[r²SCAN] Na2MnCr2Se6 in C2/m: one-dimensional rms displacement of Na atoms at 0 K = 0.075 Å, one-dimensional rms displacement of Mn atoms at 0 K = 0.043 Å, one-dimensional rms displacement of Cr atoms at 0 K = 0.043 Å, one-dimensional rms displacement of Se atoms at 0 K = 0.042 Å
[r²SCAN+rVV10] Ba4GeP4 in P-43n: one-dimensional rms displacement of Ba atoms at 0 K = 0.041 Å, one-dimensional rms displacement of Ge atoms at 0 K = 0.041 Å, one-dimensional rms displacement of P atoms at 0 K = 0.056 Å